{"formula": "Ga2Au2LaSr", "sg": "P-3m1", "xc": "LDA+U", "calculated bandgap [eV]": 0.00}
{"formula": "W3Ta", "sg": "Immm", "xc": "LDA (VWN)+SOC", "calculated bandgap [eV]": 0.00}
{"formula": "Ga4SnGe3Se4", "sg": "Cm", "xc": "HISS", "calculated bandgap [eV]": 0.28}
{"formula": "ordered Hg0.5Cd0.5Se", "sg": "Cm", "case": "on the lattice of HgCdS2", "xc": "HSE", "calculated bandgap [eV]": 0.89}
{"formula": "PtTeI2", "sg": "P21/m", "xc": "DSH", "calculated bandgap [eV]": 1.13}
{"formula": "zinc blende CdS", "case": "-1% uniaxial strain along [001]", "experiment": "unstrained CdS (zincblende, F-43m): band gap 2.4 eV (300 K, direct)", "xc": "r²SCAN", "calculated bandgap [eV]": 1.51}
{"formula": "AlPd2Pt", "sg": "Fmmm", "xc": "vdW-DF-cx", "calculated bandgap [eV]": 0.00}
{"formula": "SnSi2", "sg": "Imm2", "xc": "HSE", "calculated bandgap [eV]": 0.78}
{"formula": "Pb3CdSnS5", "sg": "R3m", "case": "+1% uniaxial strain along [0001]", "xc": "GGA-PBEsol", "calculated bandgap [eV]": 0.15}
{"formula": "SnLaSbO6", "sg": "P312", "xc": "r²SCAN", "calculated bandgap [eV]": 4.00}
{"formula": "NbTaSc2O8", "sg": "P-1", "xc": "DD-r2SCANH", "calculated bandgap [eV]": 4.44}
{"formula": "Lu2Cu2STe3", "sg": "C2", "xc": "HSE", "calculated bandgap [eV]": 0.68}
{"formula": "GeSiN2O", "sg": "Cc", "case": "on the lattice of TiSiN2O", "xc": "SCAN0", "calculated bandgap [eV]": 5.57}
{"formula": "ordered SiS0.5Te1.5", "sg": "Cm", "xc": "HSE06+D3(BJ)", "calculated bandgap [eV]": 1.09}
{"formula": "Lu2CS", "sg": "P63/mmc", "xc": "mBEEF", "calculated bandgap [eV]": 0.19}
{"formula": "Ni2IrNb3", "sg": "P4/mmm", "xc": "r²SCAN", "calculated bandgap [eV]": 0.00}
{"formula": "A15 PdV3", "experiment": "band gap 0 eV (A15, a metal, no gap)", "xc": "HSE", "calculated bandgap [eV]": 0.00}
{"formula": "Mg2CaAsP", "sg": "P3m1", "case": "3 + 3 superlattice", "xc": "r²SCAN", "calculated bandgap [eV]": 1.68}
{"formula": "wolframite-type TaScO4", "case": "-0.75% biaxial strain in the (010) plane", "xc": "DFT-LDA", "calculated bandgap [eV]": 4.07}
{"formula": "NaTlAu2Te2", "sg": "P-3m1", "xc": "DFT-LDA", "calculated bandgap [eV]": 0.00}
{"formula": "RbMg4P2As", "sg": "P4/mmm", "case": "+2.4% uniaxial strain along [100]", "xc": "HSE", "calculated bandgap [eV]": 1.80}
{"formula": "NiW2Si", "sg": "P4/mmm", "xc": "HSE", "calculated bandgap [eV]": 0.00}
{"formula": "Al3PAsSb", "sg": "P3m1", "case": "+2.4% biaxial strain in the (11-20) plane, other dimensions held", "xc": "r²SCAN", "calculated bandgap [eV]": 0.76}
{"formula": "NiZr3O", "sg": "Cmcm", "case": "+1.5% biaxial strain in the (010) plane", "xc": "GGA-PBEsol", "calculated bandgap [eV]": 0.00}
{"formula": "CoRhReSi", "sg": "F-43m", "case": "on the lattice of MnRhCoSi", "xc": "r2SCAN+rVV10", "calculated bandgap [eV]": 0.00}
{"formula": "Zn2TiPbO6", "sg": "R3", "xc": "WC", "calculated bandgap [eV]": 1.78}
{"formula": "GaGePb", "sg": "R-3m", "xc": "HSE", "calculated bandgap [eV]": 0.00}
{"formula": "KIBr", "sg": "C2/m", "xc": "HSE", "calculated bandgap [eV]": 3.14}
{"formula": "Sr2NCl", "sg": "P63/mmc", "xc": "GW (G₀W₀@PBE)", "calculated bandgap [eV]": 2.94}
{"formula": "Mn6CrVNb4", "sg": "I4/mmm", "xc": "GGA-PBEsol", "calculated bandgap [eV]": 0.00}
{"formula": "Hg5Se2Te3", "sg": "R3m", "case": "on the lattice of Cd5Se2Te3", "xc": "HSE", "calculated bandgap [eV]": 0.00}
{"formula": "Cs4KCuO2Se", "sg": "P4/mmm", "xc": "HSE", "calculated bandgap [eV]": 2.06}